First-principles data

* rhombohedral indium titanium aluminum antimonide In2Ti2Al3Sb7 (R3m, no. 160): PET-OMat-S (machine-learned potential) volume 30.3 Å³/atom
* AgTlRuF6 (F-43m): SevenNet-l3i5 (machine-learned potential) volume 16.5 Å³/atom
* In2AlGa5P6As2 (Pm): r²SCAN volume 22.2 Å³/atom
* rhombohedral ordered In0.375Ga0.625As (R3m, no. 160): SevenNet-0 (machine-learned potential) volume 26.0 Å³/atom
* monoclinic Cu2 Ge1 S2 Se1 (Cc, no. 9): PET-OMAD-S (machine-learned potential) volume 18.9 Å³/atom
* ZrSe2O6 (P-3m1), +1.5% biaxial strain in the (0001) plane: MACE-MPA-0+D3(BJ) (machine-learned potential) volume 16.3 Å³/atom
* monoclinic C14 Cl8 S2 (P2_1/c, no. 14): r²SCAN+D3(BJ) volume 17.2 Å³/atom
* LaBi2 (P4/nmm): GGA-PBEsol volume 31.8 Å³/atom